Calculated properties

bilayer of a-ZrO2 on top of a-Al2O3, Al atom (bonded to 4 O at 1.75 to 1.77 Å; 2.2 Å from the defect's centre; 3.2 Å into the amorphous Al2O3 from the interface) at an O vacancy (charge +2; 1.1 Å into the amorphous Al2O3 from the interface) in a stack by HSE06 ΔSCF (remark: atoms' shifts narrowly missed their lab check; one small model of the interface; the frozen core made Al's shifts 12% off in test molecules) => Al 2p binding energy shift relative to the average inside the defect-free amorphous Al2O3 0.89 eV
Al2O3 on Si(001), Al atom (bonded to 3 O at 1.73 to 1.84 Å and 1 Al at 2.46 Å; 1.6 Å from the defect's centre; 7.2 Å into the amorphous Al2O3 from the other interface) at an O vacancy (charge 0; 6.7 Å into the amorphous Al2O3 from the interface) in a stack by HSE06 ΔSCF (remark: atoms' shifts narrowly missed their lab check; one small model of the interface; includes a wider rearrangement of the stack; the frozen core made Al's shifts 12% off in test molecules) => Al 2p BE shift vs. the same atom without the defect -1.36 eV
bilayer of a-Al2O3 on top of a-InGaZnO4, Al atom (bonded to 4 O at 1.73 to 1.82 Å; 3.0 Å from the defect's centre; 5.4 Å into the amorphous Al2O3 from the interface) at In on Al's site (charge 0; 5.1 Å into the amorphous Al2O3 from the interface) in a stack by PBEsol ΔSCF on HSE06 geometries (remark: atoms' shifts narrowly missed their lab check; one small model of the interface; the frozen core made Al's shifts 12% off in test molecules) => Al 2p binding energy shift relative to the average inside the defect-free amorphous Al2O3 0.00 eV, ΔE_init(Al 2p) relative to the mean binding energy inside defect-free a-Al2O3 -0.04 eV, Al 2p CLS, screening part (ref. mean line inside defect-free a-Al2O3) 0.04 eV
commensurately strained Al0.25Ga0.75N on (0001) GaN, Al atom (bonded to 4 N at 1.89 to 1.91 Å; 3.9 Å from the defect's centre; 1.6 Å into the Al0.25Ga0.75N from the interface at the Ga face (0001) of GaN) at interstitial H (charge +1; 0.2 Å into the Al0.25Ga0.75N from the interface at the Ga face (0001) of GaN) in a stack by r²SCAN ΔSCF on HSE06 geometries (remark: atoms' shifts narrowly missed their lab check; one small model of the interface; the alloy is an ordered stand-in; the frozen core made Al's shifts 12% off in test molecules) => Al 2p BE shift vs. the same atom without the defect 0.26 eV
Al2O3 on (0001) 4H-SiC, Al atom (bonded to 5 O at 1.82 to 2.01 Å; 1.7 Å from the defect's centre; 1.9 Å into the amorphous Al2O3 from the interface at the C face (000-1) of 4H-SiC) at an O vacancy (charge +2; 2.1 Å into the amorphous Al2O3 from the interface at the C face (000-1) of 4H-SiC) in a stack by HSE06 ΔSCF (remark: atoms' shifts narrowly missed their lab check; one small model of the interface; includes a wider rearrangement of the stack; the frozen core made Al's shifts 12% off in test molecules) => Al 2p binding energy shift relative to the average inside the defect-free amorphous Al2O3 1.01 eV
Al2O3 on the As-terminated (001) face of GaAs, Al atom (bonded to 4 O at 1.79 to 1.91 Å and 1 Cl at 2.32 Å; bonded to the added Cl; 2.1 Å into the amorphous Al2O3 from the interface) at an As dangling bond (backed by two Ga) with added Cl (charge 0; 0.5 Å into the GaAs from the interface) in a stack by HSE06 ΔSCF (remark: atoms' shifts narrowly missed their lab check; one small model of the interface; the passivant doesn't stay bonded at the defect; the defect has rebonded away from its first site; the frozen core made Al's shifts 12% off in test molecules) => Al 2p BE shift vs. the same atom without the defect -0.27 eV
Al2O3 on GaN(0001), Al atom (bonded to 4 O at 1.75 to 1.89 Å; 2.4 Å from the defect's centre; 2.2 Å into the amorphous Al2O3 from the interface at the Ga face (0001) of GaN) at an O vacancy with added H (charge +1; 0.7 Å into the amorphous Al2O3 from the interface at the Ga face (0001) of GaN) in a stack by r²SCAN ΔSCF on HSE06 geometries (remark: atoms' shifts narrowly missed their lab check; one small model of the interface; the glass has partly ordered; the frozen core made Al's shifts 12% off in test molecules) => Al 2p BE shift vs. the same atom without the defect 0.99 eV
ordered Hf0.5Zr0.5O2 [Pc], substitutional Al on the Zr site complexed with substitutional La on the Hf site, polar orthorhombic phase, Hf and Zr in alternate (001) planes, charge -2, atom: Al with 5 O at 1.81 to 2.01 Å, part of the defect by PBEsol ΔSCF on r²SCAN geometries (remark: such values missed their lab check, which had only other elements) => ΔEB(Al 2p) relative to Al_Hf (q = -1) -0.22 eV
Al2O3/Al0.25Ga0.75N(0001) interface, Al atom (bonded to 3 N at 1.80 to 1.82 Å; 2.4 Å from the defect's centre; 3.3 Å into the Al0.25Ga0.75N from the interface at the Ga face (0001) of Al0.25Ga0.75N) at an N vacancy (charge +3; 4.0 Å into the Al0.25Ga0.75N from the interface at the Ga face (0001) of Al0.25Ga0.75N) in a stack by HSE06 ΔSCF (remark: atoms' shifts narrowly missed their lab check; one small model of the interface; the glass has partly ordered; the frozen core made Al's shifts 12% off in test molecules) => Al 2p CLS vs. the mean BE in the defect-free Al0.25Ga0.75N interior 1.98 eV
bilayer of a-Al2O3 on top of a-InGaZn4O7, Al atom (bonded to 3 O at 1.77 to 1.79 Å and 1 N at 1.78 Å; bonded to the added N; 5.1 Å into the amorphous Al2O3 from the interface) at an O vacancy with added N (charge -1; 5.3 Å into the amorphous Al2O3 from the interface) in a stack by r²SCAN ΔSCF on HSE06 geometries (remark: atoms' shifts narrowly missed their lab check; one small model of the interface; the frozen core made Al's shifts 12% off in test molecules) => Al 2p BE shift vs. the same atom without the defect -1.31 eV
α-Al2O3 [R-3c], N on O's site next to Y on Al's site, charge +1, atom: Al with 5 O at 1.79 to 2.05 Å and 1 N at 1.89 Å, 1.9 Å from the defect by r²SCAN ΔSCF (remark: such values missed their lab check, which had only other elements) => Al 2p core-level shift relative to the perfect crystal 0.38 eV, Al 2p BE shift due to initial-state effects, relative to the perfect lattice 0.44 eV, core-hole screening component of the aluminum 2p XPS chemical shift vs. the defect-free crystal -0.06 eV
bilayer of a-HfO2 on top of a-Al2O3, Al atom (bonded to 5 O at 1.78 to 1.98 Å; 6.4 Å from the defect's centre; 2.1 Å into the amorphous Al2O3 from the interface) at interstitial H (charge -1; 2.3 Å into the amorphous HfO2 from the interface) in a stack by r²SCAN ΔSCF on HSE06 geometries (remark: atoms' shifts narrowly missed their lab check; one small model of the interface; the frozen core made Al's shifts 12% off in test molecules) => Al 2p BE shift vs. the same atom without the defect -0.12 eV
monoclinic zirconium oxide, substitutional Al on the Zr site complexed with substitutional C on the O site, charge +3, on the O site with 3 Zr at 2.05 to 2.16 Å, atom: Al with 4 O at 1.81 to 1.91 Å and 1 C at 1.94 Å, part of the defect by r²SCAN ΔSCF (remark: such values missed their lab check, which had only other elements) => ΔEB(Al 2p) relative to Al_Zr (q = -1) -0.11 eV, Al 2p initial-state CLS vs. Al_Zr (q = -1) -0.06 eV, final-state relaxation contribution to the Al 2p BE shift (reference: Al on the Zr sublattice at charge -1) -0.05 eV
rhombohedral LaAlO3 [R-3c], Sn on Al's site, charge -1, atom: Al with 6 O at 1.79 to 1.94 Å, 3.7 Å from the defect by r²SCAN ΔSCF (remark: such values missed their lab check, which had only other elements) => Al 2p core-level shift relative to the perfect crystal -0.40 eV, Al 2p BE shift due to initial-state effects, relative to the perfect lattice -0.37 eV, core-hole screening component of the aluminum 2p XPS chemical shift vs. the defect-free crystal -0.03 eV
amorphous Al2O3 on amorphous InGa3Zn2O8, Al atom (bonded to 4 O at 1.76 to 1.88 Å and 1 N at 1.98 Å; bonded to the added N; 3.2 Å into the amorphous Al2O3 from the interface) at an O vacancy with added N (charge +5; 5.0 Å into the amorphous Al2O3 from the interface) in a stack by HSE06 ΔSCF (remark: atoms' shifts narrowly missed their lab check; one small model of the interface; includes a wider rearrangement of the stack; atoms move off their sites; the frozen core made Al's shifts 12% off in test molecules) => Al 2p BE shift vs. the same atom without the defect 1.15 eV
AlN (aluminum nitride), substitutional Mg on the Al site complexed with substitutional S on the N site, charge 0, atom: Al with 3 N at 1.85 to 1.87 Å and 1 S at 2.19 Å, 2.2 Å from the defect by r²SCAN ΔSCF (remark: such values missed their lab check, which had only other elements) => Al 2p core-level shift relative to the perfect crystal 0.20 eV, Al 2p BE shift due to initial-state effects, relative to the perfect lattice 0.29 eV, core-hole screening component of the aluminum 2p XPS chemical shift vs. the defect-free crystal -0.09 eV
bilayer of a-Al2O3 on top of a-SiO2, Al atom (bonded to 4 O at 1.71 to 1.86 Å; 2.8 Å from the defect's centre; 0.7 Å into the amorphous Al2O3 from the interface) at an O vacancy (charge +2; 0.5 Å into the amorphous Al2O3 from the interface) in a stack by HSE06 ΔSCF (remark: atoms' shifts narrowly missed their lab check; one small model of the interface; includes a wider rearrangement of the stack; the frozen core made Al's shifts 12% off in test molecules) => Al 2p binding energy shift relative to the average inside the defect-free amorphous Al2O3 1.30 eV
amorphous Al2O3 capacitor with TaN(001) electrodes, Al atom (bonded to 6 O at 1.85 to 2.18 Å; 3.8 Å into the amorphous Al2O3 from the electrode's outer plane) in a stack by LAK ΔSCF on r²SCAN geometries (remark: atoms' shifts narrowly missed their lab check; one small model of the interface; the stack has a lower, rebuilt form; the shift's zero is unsure by a few tenths of an eV; the frozen core made Al's shifts 12% off in test molecules) => Al 2p CLS vs. mean BE in a-Al2O3 at 3–5.5 Å from the metal -0.21 eV